DFT results

r2SCAN predicts that the (105) La5Bi4Se surface (Immm) has a work function of 3.3 eV.
r2SCAN predicts that the (301) surface of MnCo8 (I4/mmm) has a work function of 4.9 eV.
r2SCAN predicts that the (154) YZr4N6 surface (Cmcm) has a work function of 2.7 eV.
r2SCAN gives the (331) Cu2HfIn surface (Fm-3m) a work function of 4.6 eV.
r2SCAN gives the (10-2) Ti3W surface (P21/m) a work function of 3.3 eV.
PBEsol predicts that the (103) Sc3SeS2 surface (Immm) has a work function of 3.0 eV.
r2SCAN gives the (11-23) surface of YPd2In (P63/mmc) a work function of 3.6 eV.
r2SCAN predicts that the (111) Sc2GaAs surface (Cmcm) has a work function of 4.0 eV.
r2SCAN gives the (001) surface of Ti3N2 (Immm) a work function of 3.4 eV.
r2SCAN+rVV10 gives the (0001) NdPa2O6 surface (P-3m1) a work function of 2.5 eV.
r2SCAN predicts that the (01-12) corundum-type Ti2O3 surface has a work function of 2.9 eV. When Ti2O3 (R-3c) is measured, the work function is 3.9 eV (single crystal, (10-12) face, UHV cleaved).
r2SCAN predicts that the (11-23) Sr2Rh3Zn surface (R-3m) has a work function of 3.0 eV.
r2SCAN gives the (211) Nb3Si2 surface (P4/mbm) a work function of 4.2 eV.